First-principles data

Task: estimate the r2SCAN, Reuss's bound at 300 K result for orthorhombic Y₃Ni₄Ga₄ intermetallic (Immm, orthorhombic).
Answer: bulk modulus (Reuss bound) at 300 K calculated with r²SCAN 102.7 GPa

Q: What does r2SCAN, Reuss's bound at 300 K give for CaNi2Al (Pmma)?
A: The bulk modulus (Reuss bound) at 300 K calculated with r²SCAN is 63.1 GPa.

Task: estimate the r2SCAN+rVV10, Reuss's bound at 300 K result for orthorhombic Sc₄Sb₃Te (Cmmm, orthorhombic).
Answer: bulk modulus (Reuss bound) at 300 K calculated with r²SCAN 68.7 GPa

Task: estimate the r2SCAN, Reuss's bound at 300 K result for tetragonal ZnMnSnO₄ (zinc manganese tin oxide) (P4₁22, tetragonal).
Answer: bulk modulus (Reuss bound) at 300 K calculated with r²SCAN 148.8 GPa